DFT results

## Ir$_{5}$Tl (Cmmm, #65)
PBEsol+SOC results
density of states N(E) averaged over approximately E$_{F}$ ± 0.2 eV: 1.081 states/eV per atom

## Na2Al2STeSe2 (C2, #5)
r2SCAN results
formation energy per atom: -1.2 eV per atom